First-principles data

LuY2N3 [Imm2] / DFT-PBEsol / lowest optical phonon at the zone centre (negative if imaginary) 115.2 cm⁻¹ / mean electronic relative permittivity 6.678 / long-wavelength refractive index (mean over directions) 2.584
Fe5NiGa2 [I4/mmm], (100)-plane biaxial strain: -3%, cell clamped out of plane / DFT-r2SCAN / lowest optical phonon at the zone centre (negative if imaginary) 112.8 cm⁻¹
CaGa2Sb2O7 [R32] / MACE-MPA-0 (machine-learned potential) / lowest optical phonon at the zone centre (negative if imaginary) 26.51 cm⁻¹
Ba2Ag3Ga [Pmm2] / DFT-HSE06 / lowest optical phonon at the zone centre (negative if imaginary) 57.61 cm⁻¹
Mn [R-3m] / DFT-r2SCAN / lowest optical phonon at the zone centre (negative if imaginary) 115.9 cm⁻¹
CaZn4O5 [C2/m] / MACE-MPA-0 (machine-learned potential) / lowest optical phonon at the zone centre (negative if imaginary) 53.86 cm⁻¹
YScIn2N4 [I4/mmm] / DFT-PBEsol / lowest optical phonon at the zone centre (negative if imaginary) 63.70 cm⁻¹
CaCr2As2 [P-3m1] / DFT-HSE06 (remark: not the ground state) / lowest optical phonon at the zone centre (negative if imaginary) 104.5 cm⁻¹
Ti3NiPd2Ge3 [Amm2], uniaxially strained by +1.5% along [100] / DFT-PBEsol / lowest optical phonon at the zone centre (negative if imaginary) 87.79 cm⁻¹
CdHgTe2 [P-4m2], pressure: 8 GPa / DFT-PBEsol / lowest optical phonon at the zone centre (negative if imaginary) -26.77 cm⁻¹
Ca2CdSeO6 [R-3] / DFT-PBEsol / lowest optical phonon at the zone centre (negative if imaginary) 122.4 cm⁻¹ / mean electronic relative permittivity 4.632 / long-wavelength refractive index (mean over directions) 2.152 / birefringence (extraordinary less ordinary index) -0.024
LuScSe2BrCl [Pmm2] / r²SCAN+D3(BJ) (remark: doubtful) / lowest optical phonon at the zone centre (negative if imaginary) 60.11 cm⁻¹